First-principles data

crystal & space group & case & method & remark & result & experiment \\
\hline
thortveitite-type Sc2Ge2O7 & C2/m & Pd substituting for Ge, 1 in 6 & AM05 & - & computed highest occupied to lowest unoccupied eigenvalue gap 0.472 eV & - \\
Ba$_5$Ag & #123 & - & GGA-PBEsol & without LO-TO splitting & top zone-centre optical mode 89 cm⁻¹ & - \\
Ta$_{12}$SbAs$_{17}$P$_6$ & #8 & - & r²SCAN & - & lattice parameter a 9.319 Å; b lattice parameter 10.24 Å; lattice constant c 13.42 Å & - \\
CsKSb$_3$ & #69 & neutral vacant K site (VK), periodic cell with 30 atoms & r²SCAN & doubtful & net spin magnetisation per cell 0.000 Bohr magnetons; largest single-site spin moment (m$_{max}$) 0.000 Bohr magnetons & - \\
Mg4NbSbAs6 & Cm & - & HSE & - & optical transition energy (median) 3.559 eV & - \\
ordered TiTa$_{2.5}$Nb$_{0.5}$ & #139 & neutral vacant Ta site (VTa) (next to 8 Ta), relative to the pure elements, supercell of 32 atoms & rev-vdW-DF2 & doubtful: it includes the strain energy of another functional's geometry & defect formation enthalpy ΔH$_f$ 2.7 eV & - \\
SrMg$_4$La$_5$ & #123 & Y-on-La substitution (YLa) (8-fold site), substitution level 1/20 & GGA-PBEsol & - & ΔE$_{sub}$ 0.0 eV & - \\
PdTeO$_3$ & #11 & 2D sheet, 2-layer & r2SCAN+rVV10 & - & CBM depth below vacuum 3.5 eV & - \\
Sr2IrRh4Sb3 & P-4m2 & neutral Rh vacancy (site 1 of 3), 30-atom cell & r²SCAN & - & mean outward NN displacement Δr around the defect -0.096 Å; maximum host-atom displacement Δr$_{max}$ 0.111 Å & - \\
ordered Ge$_{0.25}$Si$_{0.75}$ & #122 & (110) surface plane, 3.9 Å slab, dangling bonds saturated with H & HSE & - & computed band gap 2.8 eV & - \\
A15 Cr & - & Na on a lattice site (NaCr) (12-fold site), substitution level 1/32 & GGA-PBEsol & - & ΔE$_{sub}$ 5.2 eV & - \\
Mo$_2$RhCo & #123 & - & r²SCAN & - & lattice parameter a 3.780 Å; lattice constant c 3.813 Å & - \\
Ti$_3$Nb$_2$C$_4$ & #12 & - & PET-OMat-S (machine-learned potential) & - & average volume per atom 12 Å^3/atom & - \\
Na$_5$InO$_4$ & #59 & (010) surface plane, 15.2 Å thick layer & r²SCAN & - & E$_{surf}$ 0.8 J/m² & - \\
NpSi2 & C2/c & neutral Si interstitial, 24-atom cell, Si-rich & GGA-PBEsol & - & defect formation enthalpy ΔH$_f$ 2.4 eV & - \\
Zn3SSeTe & Imm2 & - & LDA & - & computed largest eigenvalue gap in the neighborhood of the Fermi level 0.897 eV; computed highest occupied to lowest unoccupied eigenvalue gap 0.897 eV & - \\
CaCoTeO$_6$ & #149 & - & PBEsol+DMFT & - & largest persistent d-electron local moment in the paramagnet 1.002 Bohr magnetons; instantaneous d-shell moment (maximum over sites) 1.542 Bohr magnetons & - \\
Sr$_4$As$_3$PF$_4$ & #8 & - & MS1 & - & density of states within about 0.4 eV of the Fermi energy 0.158 states/eV per atom & - \\
Cs$_2$Rb$_2$K$_4$PdPt$_3$Te$_8$ & #1 & - & SCAN+rVV10 & doubtful: it includes the strain energy of another functional's geometry & CsRbK$_2$Pt$_2$Te$_4$–CsRbK$_2$Pd$_2$Te$_4$ mixing energy (C2 endmembers as reference) 1.073 meV atom⁻¹ & - \\
Ti$_6$CSb & #148 & - & GGA-PBEsol & - & density of states within about 0.4 eV of the Fermi energy 0.863 states/eV per atom & - \\
Ti$_6$IrGe$_2$ & #189 & - & r2SCAN+SOC & - & density of states within about 0.4 eV of the Fermi energy 0.963 states/eV per atom & - \\
Ti$_2$W$_2$C$_3$ & #12 & (010) surface plane, 7.6 Å thick layer & r²SCAN & - & density of states within about 0.2 eV of the Fermi energy 0.565 states/eV per atom & - \\
Rb$_3$OI & #194 & (11$\bar{2}$0) surface plane, 15.4 Å thick layer & LDA & - & IP 2.4 eV & - \\
Hf$_2$CoCu$_3$Al$_2$ & #156 & neutral vacant Co site (VCo), periodic cell with 32 atoms & GGA-PBEsol & - & density of states within about 0.4 eV of the Fermi energy 0.518 states/eV per atom & - \\
AuO & #14 & (110) surface plane, 10.9 Å thick layer & HSE & - & CBM depth below vacuum 6.4 eV & - \\
La2CuAl6Si4 & R-3m & - & HSE & - & density of states within about 0.4 eV of the Fermi energy 0.240 states/eV per atom & - \\
CuAgHgSiS$_4$ & #7 & - & PET-OMat-S (machine-learned potential) & - & heat of formation -0.4 eV per atom & - \\
Y$_6$CoSn$_2$ & #157 & neutral vacant Sn site (VSn), periodic cell with 27 atoms & OFR2 & - & density of states within about 0.4 eV of the Fermi energy 1.234 states/eV per atom & - \\
Cu$_2$O & #224 & - & HSE & - & computed largest eigenvalue gap in the neighborhood of the Fermi level 1.960 eV; computed highest occupied to lowest unoccupied eigenvalue gap 1.960 eV & band gap = 2.0 eV (0 K) \\
Na2TlPO4 & I-42m & (100) surface, 8.4 Å film & HISS+SOC & - & computed minimum direct band gap 3.541 eV & - \\
Sc$_6$RhTe$_2$ & #157 & neutral antisite Sc on the Te sublattice (ScTe), periodic cell with 27 atoms & r²SCAN & - & mean outward NN displacement Δr around the defect 0.057 Å; maximum host-atom displacement Δr$_{max}$ 0.412 Å & - \\
MoRh$_2$ & #62 & (001) surface plane, 16.4 Å thick layer & r2SCAN+SOC & - & work function Φ 4.3 eV & - \\